First-principles data

According to r²SCAN+rVV10, Ca1 F8 O2 V2 (space group C2/m, #12) has an electron mass within layers of 10 m_e, an electron density of states mass of 15 m_e, an effective density of conduction states at 300 K of 1.4e+21 per cm³, a distance to the next conduction band of 0.00 eV, a hole mass of 4.3 m_e and a hole mass within layers of 3.8 m_e.

According to r²SCAN+U+rVV10, NiMn5O12 (space group C2/m) has an electron mass within layers of 2.6 m_e, an electron density of states mass of 3.6 m_e, an effective density of conduction states at 300 K of 1.7e+20 per cm³, a distance to the next conduction band of its spin of 0.01 eV, a distance to the conduction bottom of the other spin of 0.32 eV and a hole mass of 4.0 m_e.

At the r²SCAN+rVV10 level, S3 Si1 Sn1 (space group P2₁/c, #14) shows an electron mass within layers of 0.73 m_e, an electron density of states mass of 1.1 m_e, an effective density of conduction states at 300 K of 2.8e+19 per cm³, a distance to the next conduction band of 0.50 eV, a hole mass of 1.1 m_e and a hole mass within layers of 0.82 m_e.

At the r²SCAN+rVV10 level, Bi1 Pa1 S4 (space group C2/m, #12) shows an electron mass within layers of 1.8 m_e, an electron density of states mass of 6.6 m_e, an effective density of conduction states at 300 K of 4.3e+20 per cm³, a distance to the next conduction band of 0.11 eV, a hole mass of 0.72 m_e and a hole mass within layers of 0.56 m_e.

At the r²SCAN+rVV10 level, F8 Ge1 Sn2 (space group C2/m, #12) shows an electron mass within layers of 0.67 m_e, an electron density of states mass of 1.7 m_e, an effective density of conduction states at 300 K of 5.8e+19 per cm³, a distance to the next conduction band of 0.90 eV, a hole mass of 3.0 m_e and a hole mass within layers of 3.0 m_e.

At the r²SCAN+rVV10 level, LaSmNI2Br (space group C2/m) shows an electron mass within layers of 1.2 m_e, an electron density of states mass of 1.1 m_e, an effective density of conduction states at 300 K of 3.1e+19 per cm³, a distance to the next conduction band of 1.29 eV, a hole mass of 2.3 m_e and a hole mass within layers of 1.6 m_e.

According to r²SCAN+U+rVV10, CrI2Cl (space group C2/m) has an electron mass within layers of 2.9 m_e, an electron density of states mass of 2.3 m_e, an effective density of conduction states at 300 K of 8.8e+19 per cm³, a distance to the next conduction band of its spin of 0.03 eV, a distance to the conduction bottom of the other spin of 1.47 eV and a hole mass of 1.2 m_e.

According to r²SCAN+U+rVV10, Cl8 Pu2 V1 (space group C2/m, #12) has an electron mass within layers of 18 m_e, an electron density of states mass of 16 m_e, an effective density of conduction states at 300 K of 1.7e+21 per cm³, a distance to the next conduction band of its spin of 0.00 eV, a distance to the conduction bottom of the other spin of 1.70 eV and a hole mass of 8.3 m_e.

At the r²SCAN+rVV10 level, Pd1 Se4 Sn1 (space group C2/m, #12) shows an electron mass within layers of 0.55 m_e, an electron density of states mass of 1.8 m_e, an effective density of conduction states at 300 K of 6e+19 per cm³, a distance to the next conduction band of 0.58 eV, a hole mass of 0.33 m_e and a hole mass within layers of 0.60 m_e.

According to r²SCAN+rVV10, Hf2ZrS6 (space group C2/m) has an electron mass within layers of 0.44 m_e, an electron density of states mass of 1.2 m_e, an effective density of conduction states at 300 K of 3.3e+19 per cm³, a distance to the next conduction band of 0.31 eV, a hole mass of 0.87 m_e and a hole mass within layers of 1.9 m_e.

According to r²SCAN+rVV10, Br1 Cd1 Cl2 (space group P1̄, #2) has an electron mass within layers of 0.98 m_e, an electron density of states mass of 1.9 m_e, an effective density of conduction states at 300 K of 6.8e+19 per cm³, a distance to the next conduction band of 2.10 eV, a hole mass of 3.2 m_e and a hole mass within layers of 2.2 m_e.

According to r²SCAN+rVV10, Cl7 Hf3 Te1 (space group Cm, #8) has an electron mass within layers of 1.9 m_e, an electron density of states mass of 2.3 m_e, an effective density of conduction states at 300 K of 8.9e+19 per cm³, a distance to the next conduction band of its spin of 0.24 eV, a hole mass of 8.4 m_e and a hole mass within layers of 9.7 m_e.